Simulation summary

r²SCAN+U gives NaUICl4 (C2/m) a cell volume per atom of 38.1 Å^3/atom.
r²SCAN+rVV10 predicts that FrPb2Cl5 (I4/mcm) has a cell volume per atom of 30.5 Å^3/atom.
r²SCAN gives LaY2Ga6 (P6/mmm) a cell volume per atom of 21.9 Å^3/atom.
r²SCAN+U gives Li4FeRhO6 (C2) a cell volume per atom of 8.8 Å^3/atom.
r²SCAN gives Ca2Zn5Si3 (P-4m2) a cell volume per atom of 18.2 Å^3/atom.
r²SCAN gives CoPd3Pt4 (I4/mmm) a cell volume per atom of 14.8 Å^3/atom.
r²SCAN predicts that VCoRhGa (F-43m) has a cell volume per atom of 12.8 Å^3/atom.
r²SCAN+rVV10 predicts that Ba2OSe (Pmn21) has a cell volume per atom of 28.5 Å^3/atom.
r²SCAN predicts that Cs2CdU3O12 (R-3m) has a cell volume per atom of 19.1 Å^3/atom.
r²SCAN predicts that Hf2TaFe3 (P4/mmm) has a cell volume per atom of 15.1 Å^3/atom.
r²SCAN+rVV10 predicts that ordered KI0.375Br0.5Cl0.125 (R-3m) has a cell volume per atom of 37.4 Å^3/atom.
r²SCAN+rVV10 predicts that RaSrCl4 (P4/mmm) has a cell volume per atom of 31.4 Å^3/atom.
r²SCAN+rVV10 predicts that KSbPo2 (C2/c) has a cell volume per atom of 40.7 Å^3/atom.
r²SCAN gives Ti5Co (P63/mmc) a cell volume per atom of 15.9 Å^3/atom.
r²SCAN+U gives NaMgUCl6 (P-31c) a cell volume per atom of 27.0 Å^3/atom.
r²SCAN+rVV10 predicts that La3RhSb (Pnma) has a cell volume per atom of 30.1 Å^3/atom.